Calculated properties

Crystal	System	Functional	Remark	Result
clean (111) surface of bixbyite Y2O3	ligand transfer O* + SOCl2 → O-SOCl* + Cl*, which hands Cl to a top Y atom (originally bonded to 5 O), surface unit cell of 1.94 nm²	transition-state theory on HSE06-D3(BJ)//r2SCAN+rVV10	not checked against measurements; a lower path may exist	log10 of the surface reaction rate constant in s⁻¹ at 150 °C, from the adsorbed state 5.9; log10 of the surface reaction rate constant in s⁻¹ at 250 °C, from the adsorbed state 7.1; log10 of the surface reaction rate constant in s⁻¹ at 350 °C, from the adsorbed state 8.0
B3-type Al0.67Sc0.33N:Hf with cation-site occupancies of 18.8% Hf and 6.25% compensating vacancies	cell and ions relaxed to zero stress, single Al20Sc16Hf9N48 SQS cell	r2SCAN+rVV10	not checked against measurements	energy difference from the wurtzite phase, E − E_wurtzite 208.1 meV per formula unit